Simulation summary

Compound; Symmetry; Functional; Fermi-level density of states [per eV per atom]
cubic InSi23 (indium silicide); Pm-3n; r²SCAN; 0.19